Calculated properties

## SrTiH₄ (R3̄m, rhombohedral), external pressure of 2 GPa
r2SCAN meta-GGA results
lattice constant a: 3.480 Å
lattice constant c: 17.87 Å
density: 3.710 g/cm³
mean distance to the nearest neighbour: 1.995 Å
shortest distance from H to its first shell of neighbours: 1.852 Å
longest distance from H to its first shell of neighbours: 2.538 Å

## KNaMnCl₆ (P312, trigonal)
r2SCAN meta-GGA results
density: 2.155 g/cm³
mean distance to the nearest neighbour: 2.432 Å
lattice constant a: 6.712 Å
mean distance from the Na site to its 6 nearest neighbours: 2.755 Å

## LaZrN2 (R-3m), +0.75% biaxial strain in the (0001) plane
rev-vdW-DF2 results
density of states within about 0.2 eV of the Fermi level: 0.273 states/eV per atom
mean Fermi velocity: 7.289 10⁵ m/s
energy relative to the unstrained cell: 1.490 meV/atom
mean in-plane stress, positive in tension: 2.284 GPa

## C10H10Br2N2Pd (C2/m)
revM06 results
calculated smallest direct gap: 5.555 eV

## Rb₂ZnCdAs₂ (P4̄m2, tetragonal)
DFT-LDA results
density of states within about 0.2 eV of the Fermi level: 0.068 states/eV per atom

## Lu₃O₈ (P6̄2m, hexagonal), keeping the U₃O₈ lattice
r2SCAN meta-GGA results
calculated band gap: 0.0 eV

## ordered Ge₀.₈₇₅Si₀.₁₂₅ (P4̄m2, tetragonal)
HSE06 hybrid DFT results
calculated smallest direct gap: 1.164 eV

## ordered In₀.₆₂₅Ga₀.₃₇₅Te (P3m1, trigonal)
HSE06@PBE results
calculated band gap: 0.8 eV

## Mg₂Cu₃Ge (P6₃/mmc, hexagonal)
r2SCAN meta-GGA results
reflectance at 589 nm: 62.14 %
refractive index at 589 nm: 3.676
extinction coefficient at 589 nm: 4.120
refractive index at 193 nm: 0.870
extinction coefficient at 193 nm: 1.929

## Cr₅Re₂ (I4/mmm, tetragonal)
r2SCAN meta-GGA results
volume: 12 Å³ per atom

## NiCu₅Sn₂ (Pmm2, orthorhombic), keeping the AgCu₅Sn₂ lattice
DFT-LDA results
density of states within about 0.2 eV of the Fermi level: 0.387 states/eV per atom

## Mg2Ga6N (Fm-3m)
DFT (PBEsol) results
elastic constant C11: 42.97 GPa
elastic constant C12: 53.21 GPa
elastic constant C44: 0.98 GPa

## Sr₂NiO₃Br (P4/nmm, tetragonal), keeping the Sr₂NiO₃Cl lattice
r2SCAN meta-GGA results
mean distance to the nearest neighbour: 2.222 Å
mean distance from the Br site to its 18 nearest neighbours: 3.477 Å

## rock-salt InN (Fm-3m), at 1 GPa
DFT (PBEsol) results
longitudinal speed of sound in a polycrystal: 6.163 km/s
transverse speed of sound in a polycrystal: 3.523 km/s
elastic Debye temperature: 502.2 K
density of states within about 0.2 eV of the Fermi level: 0.027 states/eV per atom
experiment: InN (wurtzite, P63mc) at ambient pressure: Debye temperature 660 K (calorimetric, calorimetry)

## chromium(II) sulfide (P6₃/mmc, hexagonal), (0001) in-plane biaxial strain of -1.2%
r2SCAN meta-GGA results
density of states within about 0.2 eV of the Fermi level: 0.840 states/eV per atom
mean Fermi velocity: 2.864 10⁵ m/s
largest spin moment on one atom: 3.159 μB
orbital moment of the most magnetic element: -0.018 μB
energy relative to the unstrained cell: 1.826 meV/atom
mean in-plane stress, positive in tension: -1.835 GPa
experiment: unstrained CrS (monoclinic, C2/c): ordered moment 3.4 μB (for Cr, neutron diffraction)

## Zr2Mn3Ga (R-3m), at 5 GPa
SCAN results
density of states within about 0.2 eV of the Fermi level: 0.802 states/eV per atom